compound	space group	case	method	remark	result
MnTeF	P3m1	-	LDA (VWN)	not the ground state	DOS within ~0.2 eV of E_F 0.382 states/eV per atom; mean carrier speed at the Fermi energy 4.907 10⁵ m/s; degree of spin polarisation around E_F 45.05 %; maximum local spin moment 3.942 Bohr magnetons
YPdAgGe2	I-4m2	-	BEEF-vdW	-	DOS within ~0.2 eV of E_F 0.337 states/eV per atom
CuNiSc	Cmcm	-	DFT-LDA	-	DOS within ~0.2 eV of E_F 0.717 states/eV per atom
ZnAgPd2	P4/mmm	-	r2SCAN meta-GGA	-	DOS within ~0.2 eV of E_F 0.232 states/eV per atom; mean carrier speed at the Fermi energy 9.763 10⁵ m/s
AgTaSc	P4/nmm	-	TM	-	DOS within ~0.2 eV of E_F 0.811 states/eV per atom
CaMgIn	P4/nmm	at 4 GPa	LDA (VWN)	-	DOS within ~0.2 eV of E_F 0.428 states/eV per atom
Co8Ru	I4/mmm	-	HLE17	-	DOS within ~0.2 eV of E_F 0.712 states/eV per atom; degree of spin polarisation around E_F -66.85 %; maximum local spin moment 1.799 Bohr magnetons
Si5C2Ge3	Cm	-	HSE06 hybrid DFT	-	DOS within ~0.2 eV of E_F 0.050 states/eV per atom
AlGa7	Fm-3m	-	LAK	-	DOS within ~0.2 eV of E_F 0.380 states/eV per atom
AlGa3N2P2	P3m1	uniaxially strained by +1.5% along [11-20]	r2SCAN meta-GGA	-	DOS within ~0.2 eV of E_F 0.057 states/eV per atom; strain energy 1.596 meV/atom; uniaxial tensile stress (negative in compression) 2.203 GPa
beta1-AlCu3	Fm-3m	uniaxially strained by -0.75% along [111]	DFT-LDA	-	DOS within ~0.2 eV of E_F 0.265 states/eV per atom; mean carrier speed at the Fermi energy 11.83 10⁵ m/s
La4Ga2O	I4/mmm	-	HSE06 hybrid DFT	-	DOS within ~0.2 eV of E_F 0.437 states/eV per atom; Voigt–Reuss–Hill shear modulus 28.97 GPa; Young's modulus (Voigt–Reuss–Hill average) 74.80 GPa; elastic stiffness c11 126.2 GPa; elastic stiffness c12 37.82 GPa; elastic stiffness c13 34.77 GPa